Co0.25Cr0.75Si (P213, cubic), random substitutional alloy
functional: r2SCAN meta-GGA
enthalpy of formation: -0.21 eV per atom

B2 HfRu (Pm-3m), (110) surface, ending in HfRu over HfRu
functional: r2SCAN meta-GGA
mean tensile surface stress (τ_11 + τ_22)/2: 3.1 N/m

CsSH (cesium hydrosulfide) (I4/m, tetragonal), (211) face, H termination above Cs2S2
functional: r2SCAN+rVV10
surface relaxation Δz of the outer H atoms (relative to the slab center, outward positive): 0.10 angstrom

SiGe, S migration by the interstitial mechanism, ordered zinc-blende, charge 0
functional: CCSD(T) embedded in RPA+
remark: The program warned of excitonic_instability at the lowest form or on the highest hop, so an electronic state may not be the lowest; At the highest saddle the closed shell isn't the lowest electronic state; HSE06's gap at that k-point is only 0.28 eV in one structure, and the RPA is unsure at small gaps; The program warned of excitonic_instability; The region's orbitals weren't clearly set apart from the rest in both structures, so the two regions may not be alike
migration energy barrier for 3D percolation: 1.73 eV

Sn2RhLa (131) surface (Cmcm, orthorhombic), Rh termination above Sn
functional: r2SCAN meta-GGA
surface relaxation Δz of the outer Rh atoms (relative to the slab center, outward positive): -0.84 angstrom

InSb2S4Cl (C2/m), O on Cl's site, in the growth that favours it most
functional: r2SCAN+rVV10 with HSE06 band edges
energy of formation for net charge 0 with the electron chemical potential at the VBM: 1.91 eV
energy of formation for net charge -1 with the electron chemical potential at the VBM: 1.92 eV

α-quartz silica (P3221, trigonal), vacancy on the Si sublattice adjacent to H at an interstitial site
functional: HSE06 hybrid DFT
remark: v_Si–H_i(-3) may not be converged; the host may rearrange around v_Si(-2)
binding energy E_b (energy released on pairing) for V(Si)^2- + H(i)^- → (V(Si)-H(i))^3-: 5.94 eV

CuSrSeF (P4/nmm, tetragonal), vacancy on the Se sublattice
functional: r2SCAN with HSE06 band edges
number of singly occupied orbitals in the +2 charge state: 0.00
number of singly occupied orbitals in the 0 charge state: 0.00
number of singly occupied orbitals in the -1 charge state: 1